Li3Ag3ZnF8 (R-3m) by DFT (r2SCAN) => Ag 4d orbital occupancy per atom 9.9, occupied Ag 4d band center relative to the valence band maximum -1.03 eV, Zn 3d orbital occupancy per atom 10, occupied Zn 3d band center relative to the valence band maximum -3.61 eV, F 2p orbital occupancy per atom 5.8, occupied F 2p band center relative to the valence band maximum -3.18 eV
C13H14Cl2N2Pb (P2_1/m, #11) by r2SCAN+rVV10 => N 2p orbital occupancy per atom 3.6, occupied N 2p band center relative to the valence band maximum -4.17 eV, H 1s orbital occupancy per atom 0.7, occupied H 1s band center relative to the valence band maximum -5.48 eV, Pb 6s orbital occupancy per atom 2.0, occupied Pb 6s band center relative to the valence band maximum -5.65 eV
ZrTi2NiPd3As4 (Pm) by DFT (r2SCAN) => Zr 4d orbital occupancy per atom 3.1, band center ε_4d − E_F of occupied Zr states -3.02 eV, Ti 3d orbital occupancy per atom 2.9, band center ε_3d − E_F of occupied Ti states -2.23 eV, Ni 3d orbital occupancy per atom 8.9, band center ε_3d − E_F of occupied Ni states -2.09 eV
Ca13Rh2 (P-1, #2) by DFT (r2SCAN) => Rh 4d orbital occupancy per atom 9.2, band center ε_4d − E_F of occupied Rh states -2.08 eV
K3La3PaS8 (R-3m) by r2SCAN+rVV10 => K 3p orbital occupancy per atom 6.0, occupied K 3p band center relative to the valence band maximum -14.71 eV, La 5d orbital occupancy per atom 1.7, La 4f orbital occupancy per atom 0.2, occupied La 4f band center relative to the valence band maximum -2.86 eV, Pa 6d orbital occupancy per atom 2.4
ordered PdIn0.5Al0.5 (P4/mmm, #123) by DFT (r2SCAN) => Pd 4d orbital occupancy per atom 9.4, band center ε_4d − E_F of occupied Pd states -3.68 eV, In 5s orbital occupancy per atom 1.0, band center ε_5s − E_F of occupied In states -6.77 eV, In 5p orbital occupancy per atom 2.1, band center ε_5p − E_F of occupied In states -3.93 eV
C20H34N2NiO4P2S4 (P-1) by r2SCAN+rVV10 => C 2p orbital occupancy per atom 2.9, occupied C 2p band center relative to the valence band maximum -5.84 eV, P 3p orbital occupancy per atom 1.3, occupied P 3p band center relative to the valence band maximum -5.94 eV, O 2p orbital occupancy per atom 4.4, occupied O 2p band center relative to the valence band maximum -5.34 eV
Sc8C3As2 (C2/m) by DFT (r2SCAN) => As 4p orbital occupancy per atom 4.2, band center ε_4p − E_F of occupied As states -3.21 eV
AsCd3ClI2 (Pm, #6) by r2SCAN+rVV10 => Cd 4d orbital occupancy per atom 10, occupied Cd 4d band center relative to the valence band maximum -8.22 eV, As 4s orbital occupancy per atom 1.8, occupied As 4s band center relative to the valence band maximum -10.04 eV, As 4p orbital occupancy per atom 4.5, occupied As 4p band center relative to the valence band maximum -1.50 eV
AgCs2F7Mg2 (I4/mmm, #139) by DFT (r2SCAN) => Cs 5p orbital occupancy per atom 5.9, occupied Cs 5p band center relative to the valence band maximum -6.19 eV, Ag 4d orbital occupancy per atom 10, occupied Ag 4d band center relative to the valence band maximum -0.23 eV, F 2p orbital occupancy per atom 5.8, occupied F 2p band center relative to the valence band maximum -2.53 eV
Co3B (tricobalt boride) (Cmcm, #63) by DFT (r2SCAN) => Co 3d orbital occupancy per atom 7.8, band center ε_3d − E_F of occupied Co states -2.78 eV, B 2p orbital occupancy per atom 2.8, band center ε_2p − E_F of occupied B states -5.05 eV
CaCuF4 (I4_1/a, #88) by r2SCAN+U => Cu 3d orbital occupancy per atom 9.1, occupied Cu 3d band center relative to the valence band maximum -2.16 eV, F 2p orbital occupancy per atom 5.8, occupied F 2p band center relative to the valence band maximum -1.86 eV
MnNb2 (I4/mmm, #139) by DFT (r2SCAN) => Nb 4d orbital occupancy per atom 4.2, band center ε_4d − E_F of occupied Nb states -2.39 eV, Mn 3d orbital occupancy per atom 5.9, band center ε_3d − E_F of occupied Mn states -1.87 eV
As2NiTi (Pnma, #62) by DFT (r2SCAN) => Ti 3d orbital occupancy per atom 3.0, band center ε_3d − E_F of occupied Ti states -2.13 eV, Ni 3d orbital occupancy per atom 8.9, band center ε_3d − E_F of occupied Ni states -2.25 eV, As 4s orbital occupancy per atom 1.6, band center ε_4s − E_F of occupied As states -11.59 eV
Mg2Pd8Te (Immm, #71) by DFT (r2SCAN) => Pd 4d orbital occupancy per atom 9.5, band center ε_4d − E_F of occupied Pd states -2.69 eV, Te 5s orbital occupancy per atom 1.6, band center ε_5s − E_F of occupied Te states -12.97 eV, Te 5p orbital occupancy per atom 3.9, band center ε_5p − E_F of occupied Te states -5.33 eV
GaHfSc2 (P4/mmm, #123) by DFT (r2SCAN) => Sc 3d orbital occupancy per atom 1.8, band center ε_3d − E_F of occupied Sc states -1.43 eV, Hf 5d orbital occupancy per atom 3.1, band center ε_5d − E_F of occupied Hf states -1.15 eV, Ga 4s orbital occupancy per atom 1.3, band center ε_4s − E_F of occupied Ga states -6.52 eV
Au6GaGe (P-1, #2) by DFT (r2SCAN) => Ge 4s orbital occupancy per atom 1.8, band center ε_4s − E_F of occupied Ge states -8.48 eV, Ge 4p orbital occupancy per atom 2.8, band center ε_4p − E_F of occupied Ge states -4.24 eV
Mo2O12Y5 (Pmn2_1, #31) by r2SCAN+U => Y 4d orbital occupancy per atom 1.1, occupied Y 4d band center relative to the valence band maximum -3.64 eV, Mo 4d orbital occupancy per atom 3.7, occupied Mo 4d band center relative to the valence band maximum -4.54 eV, O 2p orbital occupancy per atom 4.9, occupied O 2p band center relative to the valence band maximum -3.42 eV
Ta2MnAl3 (R-3m) by DFT (r2SCAN) => Ta 5d orbital occupancy per atom 4.1, band center ε_5d − E_F of occupied Ta states -1.99 eV, Mn 3d orbital occupancy per atom 5.8, band center ε_3d − E_F of occupied Mn states -2.45 eV, Al 3p orbital occupancy per atom 2.4, band center ε_3p − E_F of occupied Al states -3.85 eV
Ag6GaMg5 (Immm, #71) by DFT (r2SCAN) => Ag 4d orbital occupancy per atom 9.9, band center ε_4d − E_F of occupied Ag states -5.49 eV, Ga 4s orbital occupancy per atom 1.5, band center ε_4s − E_F of occupied Ga states -6.55 eV, Ga 4p orbital occupancy per atom 3.2, band center ε_4p − E_F of occupied Ga states -3.19 eV
HfIrRuTi (F-43m, #216) by DFT (r2SCAN) => Hf 5d orbital occupancy per atom 3.0, band center ε_5d − E_F of occupied Hf states -3.77 eV, Ti 3d orbital occupancy per atom 2.7, band center ε_3d − E_F of occupied Ti states -3.02 eV, Ru 4d orbital occupancy per atom 7.4, band center ε_4d − E_F of occupied Ru states -3.18 eV
Eu(OH)2·H2O (P21/m) by DFT (r2SCAN) => Eu 5d orbital occupancy per atom 0.8, band center ε_5d − E_F of occupied Eu states -7.00 eV, Eu 4f orbital occupancy per atom 6.8, band center ε_4f − E_F of occupied Eu states -0.12 eV, O 2p orbital occupancy per atom 4.8, band center ε_2p − E_F of occupied O states -7.07 eV
Ga2Ge4Sr3 (C2/m, #12) by DFT (r2SCAN) => Ge 4p orbital occupancy per atom 3.2, band center ε_4p − E_F of occupied Ge states -2.91 eV
C22H24CdCl2N8O2S2 (P-1, #2) by r2SCAN+rVV10 => Cd 4d orbital occupancy per atom 10, occupied Cd 4d band center relative to the valence band maximum -6.46 eV, C 2p orbital occupancy per atom 2.8, occupied C 2p band center relative to the valence band maximum -4.84 eV, O 2p orbital occupancy per atom 4.8, occupied O 2p band center relative to the valence band maximum -4.35 eV
Ca2FeO6Pd (P2_1/c, #14) by r2SCAN+U => Fe 3d orbital occupancy per atom 5.6, band center ε_3d − E_F of occupied Fe states -5.73 eV, Pd 4d orbital occupancy per atom 7.8, band center ε_4d − E_F of occupied Pd states -3.96 eV, O 2p orbital occupancy per atom 5.1, band center ε_2p − E_F of occupied O states -2.55 eV
Br6InNa2Y (R3, #146) by r2SCAN+rVV10 => Y 4d orbital occupancy per atom 1.6, In 5s orbital occupancy per atom 1.9, occupied In 5s band center relative to the valence band maximum -2.16 eV, In 5p orbital occupancy per atom 0.8, Br 4p orbital occupancy per atom 5.5, occupied Br 4p band center relative to the valence band maximum -2.31 eV
Ca2VPt7P3 (I-4m2) by DFT (r2SCAN) => V 3d orbital occupancy per atom 3.7, band center ε_3d − E_F of occupied V states -2.11 eV, Pt 5d orbital occupancy per atom 8.9, band center ε_5d − E_F of occupied Pt states -4.02 eV, P 3p orbital occupancy per atom 3.9, band center ε_3p − E_F of occupied P states -5.01 eV
AuO2Pd (P6_3/mmc, #194) by DFT (r2SCAN) => Pd 4d orbital occupancy per atom 8.2, band center ε_4d − E_F of occupied Pd states -3.76 eV, Au 5d orbital occupancy per atom 9.4, band center ε_5d − E_F of occupied Au states -3.47 eV, O 2p orbital occupancy per atom 4.9, band center ε_2p − E_F of occupied O states -5.39 eV
AuCuSn2Y2 (Pm, #6) by DFT (r2SCAN) => Sn 5s orbital occupancy per atom 1.4, band center ε_5s − E_F of occupied Sn states -7.68 eV, Sn 5p orbital occupancy per atom 3.2, band center ε_5p − E_F of occupied Sn states -2.44 eV
Mn3Si2Te6 (manganese silicon telluride) (P-31c, #163) by r2SCAN+rVV10 => Mn 3d orbital occupancy per atom 5.4, occupied Mn 3d band center relative to the valence band maximum -3.33 eV, Si 3p orbital occupancy per atom 2.5, Te 5s orbital occupancy per atom 1.8, occupied Te 5s band center relative to the valence band maximum -11.31 eV, Te 5p orbital occupancy per atom 4.6
Ca8Mn5O24Ti3 (P4/mmm, #123) by r2SCAN+U => Mn 3d orbital occupancy per atom 4.8, occupied Mn 3d band center relative to the valence band maximum -4.51 eV, Ti 3d orbital occupancy per atom 2.0, occupied Ti 3d band center relative to the valence band maximum -3.84 eV, O 2p orbital occupancy per atom 5.1, occupied O 2p band center relative to the valence band maximum -2.74 eV
CeGaPd (Pnma, #62) by DFT (r2SCAN) => Ce 5d orbital occupancy per atom 2.2, band center ε_5d − E_F of occupied Ce states -2.48 eV, Ce 4f orbital occupancy per atom 1.2, band center ε_4f − E_F of occupied Ce states -0.33 eV, Pd 4d orbital occupancy per atom 9.2, band center ε_4d − E_F of occupied Pd states -3.55 eV